According to r2SCAN+rVV10, H2S on clean monoclinic HfO2(-111) (non-dissociative adsorption, θ = 0.76 nm⁻²) (remark: at best metastable, as a reacted form is lower in r2SCAN+rVV10) has a shortest bond length between an S atom of the adsorbate and an Hf atom of the surface of 2.80 Å, a shortest S-H···O hydrogen bond length, from adsorbate H to acceptor O of 1.79 Å and a maximum adsorption-induced S–H bond length change of 0.051 Å.